Compound, Symmetry, System, Functional, Remark, Result, observed
In3Ga3P5As, P3m1, "neutral vacant phosphorus site (site 4 of 5), simulation box of 36 atoms", HSE06+D3(BJ), -, computed widest gap near the Fermi level 0.654 eV; computed gap between filled and empty levels 0.000 eV; net spin moment of the cell 1 μB; largest spin moment on one atom 0.099 μB, -
Ca4LuB3O10, Cm, "neutral vacant oxygen site (site 5 of 6), simulation box of 36 atoms", DFT (PBEsol), -, computed widest gap near the Fermi level 2.421 eV; computed gap between filled and empty levels 2.421 eV, -
magnesium nickel oxide MgNiO2, Pmmm, -, SOGGA11, -, computed widest gap near the Fermi level 0.760 eV; computed gap between filled and empty levels 0.760 eV, -
rubidium indium sulfide Rb4In2S5, P-1, "mercury dopant on an indium site (site 2 of 2), sublattice concentration 1/8", DD-r2SCANH, -, computed widest gap near the Fermi level 2.663 eV; net spin moment of the cell 1 μB; largest spin moment on one atom 0.222 μB, -
hafnium tin selenide HfSn2Se6, P-3m1, -, rVV10, -, computed widest gap near the Fermi level 0.256 eV; computed gap between filled and empty levels 0.256 eV, -
In5Al2NP6, Cm, "cadmium dopant on an indium site (site 1 of 5), 20% Cd-doped", DFT (LDA), -, computed widest gap near the Fermi level 0.564 eV; computed gap between filled and empty levels 0.000 eV, -
SnSi5C6, Pmm2, "neutral C-on-Sn antisite, 72-atom cell", DFT (LDA), -, computed widest gap near the Fermi level 1.028 eV; computed gap between filled and empty levels 1.028 eV, -
Sr2GeS4, P21/m, "lutetium dopant on a strontium site (site 2 of 2), sublattice concentration 1/8", hybrid DFT (HSE06), -, computed widest gap near the Fermi level 1.364 eV; computed gap between filled and empty levels 0.891 eV; net spin moment of the cell 1 μB; largest spin moment on one atom 0.181 μB, -
KCu2NbSe4, Pm, "Te substituting for Se (next to 1 Cu and 1 Nb), 1 in 16", vdW-DF-cx, -, computed widest gap near the Fermi level 1.494 eV; computed gap between filled and empty levels 1.494 eV, -
layered LiNbO2, -, "indium dopant on a niobium site, sublattice concentration 1/8", DFT (r2SCAN), -, computed widest gap near the Fermi level 1.332 eV; computed gap between filled and empty levels 0.000 eV, -
RbAuZnS2, Cmme, "neutral Au-on-S antisite, 30-atom cell", DFT (PBEsol), -, computed widest gap near the Fermi level 0.773 eV; computed gap between filled and empty levels 0.000 eV, -
potassium zinc arsenide KZnAs, P-6m2, -, hybrid DFT (HSE06), -, computed widest gap near the Fermi level 1.066 eV; computed gap between filled and empty levels 1.066 eV, -
Ga6PAs4Sb, Pm, -, hybrid DFT (HSE06), -, computed widest gap near the Fermi level 0.923 eV; computed gap between filled and empty levels 0.923 eV, -
HfTiSnS6, R3, "Zr substituting for Hf, 1 in 4", r2SCAN+rVV10, -, computed widest gap near the Fermi level 0.596 eV; computed gap between filled and empty levels 0.596 eV, -
tantalum oxide Ta2O5, Cmmm, "manganese dopant on a tantalum site, sublattice concentration 1/12", PBEsol+U, -, computed widest gap near the Fermi level 0.912 eV; computed gap between filled and empty levels 0.000 eV, undoped Ta2O5 (phase not stated): band gap = 3.9 eV
BaGa2B2O7, Cmcm, "neutral vacant gallium site, simulation box of 24 atoms", DD-r2SCANH, doubtful, computed widest gap near the Fermi level 2.674 eV; computed gap between filled and empty levels 2.674 eV, -